Computed values

r2SCAN + spin-orbit coupling run on C9H9Cl3 in P-1 finished: SOC-induced valence-band spin splitting = 0.00 meV, VB spin-splitting coefficient α = 0.00 eV Å, conduction-band spin splitting Δc = 0.00 meV, conduction-band spin-splitting coefficient α = 0.00 eV Å
r2SCAN + spin-orbit coupling run on C5H5N3OS in P21/c finished: SOC-induced valence-band spin splitting = 0.00 meV, VB spin-splitting coefficient α = 0.00 eV Å, conduction-band spin splitting Δc = 0.00 meV, conduction-band spin-splitting coefficient α = 0.00 eV Å
r2SCAN + spin-orbit coupling run on KSb2O4(PO4) in C2/c finished: SOC-induced valence-band spin splitting = 0.00 meV, VB spin-splitting coefficient α = 0.00 eV Å, conduction-band spin splitting Δc = 0.00 meV, conduction-band spin-splitting coefficient α = 0.00 eV Å
r2SCAN + spin-orbit coupling run on SnCdKRb in Amm2 finished: SOC-induced valence-band spin splitting = 0.00 meV, conduction-band spin splitting Δc = 0.00 meV, conduction-band spin-splitting coefficient α = 0.16 eV Å
r2SCAN + spin-orbit coupling run on AlMgFrF6 in Imma finished: SOC-induced valence-band spin splitting = 0.00 meV, VB spin-splitting coefficient α = 0.00 eV Å, conduction-band spin splitting Δc = 0.00 meV, conduction-band spin-splitting coefficient α = 0.00 eV Å
r2SCAN + spin-orbit coupling run on C6H9N7O3 in P-1 finished: SOC-induced valence-band spin splitting = 0.00 meV, VB spin-splitting coefficient α = 0.00 eV Å, conduction-band spin splitting Δc = 0.00 meV, conduction-band spin-splitting coefficient α = 0.00 eV Å
r2SCAN + spin-orbit coupling run on Cs2LiLaB2O6 in Pbcm finished: SOC-induced valence-band spin splitting = 0.00 meV, VB spin-splitting coefficient α = 0.00 eV Å, conduction-band spin splitting Δc = 0.00 meV, conduction-band spin-splitting coefficient α = 0.00 eV Å
r2SCAN + spin-orbit coupling run on ReCa2NaN4 in Pmn21 finished: SOC-induced valence-band spin splitting = 0.00 meV, conduction-band spin splitting Δc = 0.00 meV, conduction-band spin-splitting coefficient α = 0.07 eV Å
r2SCAN + spin-orbit coupling run on Na2LiP3O9·4H2O in P-1 finished: SOC-induced valence-band spin splitting = 0.00 meV, VB spin-splitting coefficient α = 0.00 eV Å, conduction-band spin splitting Δc = 0.00 meV, conduction-band spin-splitting coefficient α = 0.00 eV Å
r2SCAN + spin-orbit coupling run on Mg2SrS3 in P-3m1 finished: SOC-induced valence-band spin splitting = 0.00 meV, VB spin-splitting coefficient α = 0.00 eV Å, conduction-band spin splitting Δc = 0.00 meV, conduction-band spin-splitting coefficient α = 0.00 eV Å
r2SCAN + spin-orbit coupling run on Pb2CaAs2O6 in C2/m finished: SOC-induced valence-band spin splitting = 0.00 meV, VB spin-splitting coefficient α = 0.00 eV Å, conduction-band spin splitting Δc = 0.00 meV, conduction-band spin-splitting coefficient α = 0.00 eV Å
r2SCAN + spin-orbit coupling run on C16H18N4O2 in P-1 finished: SOC-induced valence-band spin splitting = 0.00 meV, VB spin-splitting coefficient α = 0.00 eV Å, conduction-band spin splitting Δc = 0.00 meV, conduction-band spin-splitting coefficient α = 0.00 eV Å
r2SCAN + spin-orbit coupling run on LiSr3AuO6 in R-3c finished: SOC-induced valence-band spin splitting = 0.00 meV, VB spin-splitting coefficient α = 0.00 eV Å, conduction-band spin splitting Δc = 0.00 meV, conduction-band spin-splitting coefficient α = 0.00 eV Å
r2SCAN + spin-orbit coupling run on MgAu2S4O16 in Fdd2 finished: SOC-induced valence-band spin splitting = 0.00 meV, conduction-band spin splitting Δc = 0.00 meV
r2SCAN + spin-orbit coupling run on KAgZnBr4 in P21/m finished: SOC-induced valence-band spin splitting = 0.00 meV, VB spin-splitting coefficient α = 0.00 eV Å, conduction-band spin splitting Δc = 0.00 meV, conduction-band spin-splitting coefficient α = 0.00 eV Å
r2SCAN + spin-orbit coupling run on SnAg2SrSe4 in I222 finished: SOC-induced valence-band spin splitting = 0.00 meV, VB spin-splitting coefficient α = 0.06 eV Å, conduction-band spin splitting Δc = 0.00 meV, conduction-band spin-splitting coefficient α = 0.06 eV Å
r2SCAN + spin-orbit coupling run on C16H20O2 in P-1 finished: SOC-induced valence-band spin splitting = 0.00 meV, VB spin-splitting coefficient α = 0.00 eV Å, conduction-band spin splitting Δc = 0.00 meV, conduction-band spin-splitting coefficient α = 0.00 eV Å
r2SCAN + spin-orbit coupling run on TaAcRa2O6 in C2/m finished: SOC-induced valence-band spin splitting = 0.00 meV, VB spin-splitting coefficient α = 0.00 eV Å, conduction-band spin splitting Δc = 0.00 meV, conduction-band spin-splitting coefficient α = 0.00 eV Å
r2SCAN + spin-orbit coupling run on BiCd2O2(AsO4) in Cmc21 finished: SOC-induced valence-band spin splitting = 13 meV, VB spin-splitting coefficient α = 0.15 eV Å, conduction-band spin splitting Δc = 0.00 meV, conduction-band spin-splitting coefficient α = 0.09 eV Å
r2SCAN + spin-orbit coupling run on C6H8CdN10S2 in P21/c finished: SOC-induced valence-band spin splitting = 0.00 meV, VB spin-splitting coefficient α = 0.00 eV Å, conduction-band spin splitting Δc = 0.00 meV, conduction-band spin-splitting coefficient α = 0.00 eV Å
r2SCAN + spin-orbit coupling run on VPbKO4 in Pnma finished: SOC-induced valence-band spin splitting = 0.00 meV, VB spin-splitting coefficient α = 0.00 eV Å, conduction-band spin splitting Δc = 0.00 meV, conduction-band spin-splitting coefficient α = 0.00 eV Å
r2SCAN + spin-orbit coupling run on MgGe2O5 in P-1 finished: SOC-induced valence-band spin splitting = 0.00 meV, VB spin-splitting coefficient α = 0.00 eV Å, conduction-band spin splitting Δc = 0.00 meV, conduction-band spin-splitting coefficient α = 0.00 eV Å
r2SCAN + spin-orbit coupling run on InRbI3 in P-1 finished: SOC-induced valence-band spin splitting = 0.00 meV, VB spin-splitting coefficient α = 0.00 eV Å, conduction-band spin splitting Δc = 0.00 meV, conduction-band spin-splitting coefficient α = 0.00 eV Å
r2SCAN + spin-orbit coupling run on AuK2I in P21/m finished: SOC-induced valence-band spin splitting = 0.00 meV, VB spin-splitting coefficient α = 0.00 eV Å, conduction-band spin splitting Δc = 0.00 meV, conduction-band spin-splitting coefficient α = 0.00 eV Å
r2SCAN + spin-orbit coupling run on SnFrSb in P63mc finished: SOC-induced valence-band spin splitting = 210 meV, conduction-band spin splitting Δc = 120 meV, conduction-band spin-splitting coefficient α = 1.4 eV Å
r2SCAN + spin-orbit coupling run on C3H10Br3NSn in P21 finished: SOC-induced valence-band spin splitting = 19 meV, VB spin-splitting coefficient α = 0.24 eV Å, conduction-band spin splitting Δc = 130 meV, conduction-band spin-splitting coefficient α = 1.0 eV Å
r2SCAN + spin-orbit coupling run on H5IO6 in P21/c finished: SOC-induced valence-band spin splitting = 0.00 meV, VB spin-splitting coefficient α = 0.00 eV Å, conduction-band spin splitting Δc = 0.00 meV, conduction-band spin-splitting coefficient α = 0.00 eV Å
r2SCAN + spin-orbit coupling run on LaAgRbBr5 in C2/c finished: SOC-induced valence-band spin splitting = 0.00 meV, VB spin-splitting coefficient α = 0.00 eV Å, conduction-band spin splitting Δc = 0.00 meV, conduction-band spin-splitting coefficient α = 0.00 eV Å
r2SCAN + spin-orbit coupling run on Sc3AlO6 in R-3 finished: SOC-induced valence-band spin splitting = 0.00 meV, VB spin-splitting coefficient α = 0.00 eV Å, conduction-band spin splitting Δc = 0.00 meV, conduction-band spin-splitting coefficient α = 0.00 eV Å
r2SCAN + spin-orbit coupling run on AgCeRbSe3 in Cmcm finished: SOC-induced valence-band spin splitting = 0.00 meV, VB spin-splitting coefficient α = 0.00 eV Å, conduction-band spin splitting Δc = 0.00 meV, conduction-band spin-splitting coefficient α = 0.00 eV Å
r2SCAN + spin-orbit coupling run on Ra2B2O5 in P-1 finished: SOC-induced valence-band spin splitting = 0.00 meV, VB spin-splitting coefficient α = 0.00 eV Å, conduction-band spin splitting Δc = 0.00 meV, conduction-band spin-splitting coefficient α = 0.00 eV Å
r2SCAN + spin-orbit coupling run on Sn3RbAs3 in Pnma finished: SOC-induced valence-band spin splitting = 0.00 meV, VB spin-splitting coefficient α = 0.00 eV Å, conduction-band spin splitting Δc = 0.00 meV, conduction-band spin-splitting coefficient α = 0.00 eV Å